Crystal & Method & Remark & Result \\
\hline
an O vacancy in amorphous InGaZnO4 (cooled at 270 K/ps) & hybrid DFT (HSE06) & a learned potential made the glass; not checked against measurements & standard deviation over sites of the lowest single-hop barrier (charge +2, the vacancy moves) 0.27 eV \\
amorphous indium zinc oxide (2:1 In:Zn) with one O replaced by F & hybrid DFT (HSE06) & a learned potential made the glass; not checked against measurements; a lower hop is often missed; one hop doesn't show how mobile it is; the sites that gave a value needn't be typical & standard deviation over sites of the lowest single-hop barrier (charge +1, F moves to another place) 0.31 eV \\
amorphous indium zinc oxide (1:5 In:Zn) with one O replaced by Cl & hybrid DFT (HSE06) & a learned potential made the glass; not checked against measurements; a lower hop is often missed; one hop doesn't show how mobile it is; the sites that gave a value needn't be typical & standard deviation over sites of the lowest single-hop barrier (charge +1, Cl moves to another place) 0.79 eV \\
interstitial oxygen in amorphous indium gallium zinc oxide (In:Ga:Zn = 3:1:2) & DFT (r2SCAN) & a learned potential made the glass; not checked against measurements; it may sooner change its charge at most sites; a lower hop is often missed & standard deviation over sites of the lowest single-hop barrier (charge 0, the O-O bond passes to another pair of O) 0.21 eV \\
an O vacancy in amorphous In-Ga-Zn oxide (In:Ga:Zn = 1:4:1) & HISS & a learned potential made the glass; not checked against measurements & standard deviation over sites of the lowest single-hop barrier (charge +2, the vacancy moves) 0.32 eV \\
interstitial F in amorphous In-Ga-Zn oxide (In:Ga:Zn = 1:2:1) & HISS & a learned potential made the glass; not checked against measurements; a lower hop is often missed; one hop doesn't show how mobile it is & standard deviation over sites of the lowest single-hop barrier (charge -1, F moves to another place) 0.39 eV \\
interstitial O in amorphous In-Ga oxide (In:Ga = 1:2) & HISS & a learned potential made the glass; not checked against measurements; it may sooner change its charge at some sites; a lower hop is often missed & standard deviation over sites of the lowest single-hop barrier (charge -2, the spare oxide ion moves on) 0.37 eV \\
single H trapped at an O vacancy in amorphous In–Ge–O with an In:Ge cation ratio of 5:1 & HISS & a learned potential made the glass; not checked against measurements; in r2SCAN it would probably ionise first at some sites & standard deviation over sites of the lowest single-hop barrier (charge +1, H moves among the metals) 0.75 eV; standard deviation over sites of the lowest single-hop barrier (charge +1, from H on metal to a hydroxyl) 0.45 eV \\
interstitial H in amorphous In-Ti oxide (In:Ti = 5:1) & hybrid DFT (HSE06) & a learned potential made the glass; not checked against measurements & standard deviation over sites of the lowest single-hop barrier (charge +1, the proton moves to another O) 0.32 eV \\
interstitial hydrogen in amorphous indium gallium magnesium oxide (In:Ga:Mg = 1:1:1) & DFT (r2SCAN) & a learned potential made the glass; not checked against measurements & standard deviation over sites of the lowest single-hop barrier (charge +1, the proton moves to another O) 0.29 eV \\
hydrogen interstitial (H_i) in amorphous Sn-Zn oxide with Sn:Zn = 1:2 & DFT (r2SCAN) & a learned potential made the glass; not checked against measurements; in r2SCAN it would probably ionise first at some sites & standard deviation over sites of the lowest single-hop barrier (charge -1, H moves among the metals) 0.35 eV \\
interstitial O in amorphous In-Zn oxide (In:Zn = 1:1) & DFT (r2SCAN) & a learned potential made the glass; not checked against measurements; it may sooner change its charge at most sites; a lower hop is often missed; the sites that gave a value needn't be typical & standard deviation over sites of the lowest single-hop barrier (charge -2, the spare oxide ion moves on) 0.23 eV \\
F on O's site in amorphous In-Zn oxide (In:Zn = 1:2) & HSE06 (relaxed in HSE06) & a learned potential made the glass; not checked against measurements; a lower hop is often missed; one hop doesn't show how mobile it is & standard deviation over sites of the lowest single-hop barrier (charge +1, F moves to another place) 0.70 eV \\
single Cl-for-O substitution in an amorphous oxide with cation composition In:Ga:Zn = 1:3:2 & HISS & a learned potential made the glass; not checked against measurements; a lower hop is often missed; one hop doesn't show how mobile it is & standard deviation over sites of the lowest single-hop barrier (charge +1, Cl moves to another place) 0.80 eV \\
interstitial hydrogen in amorphous indium tungsten zinc oxide (In:W:Zn = 3:1:2) & DFT (r2SCAN) & a learned potential made the glass; not checked against measurements & standard deviation over sites of the lowest single-hop barrier (charge +1, the proton moves to another O) 0.27 eV; standard deviation over sites of the lowest single-hop barrier (charge -1, from H on metal to a hydroxyl) 0.27 eV \\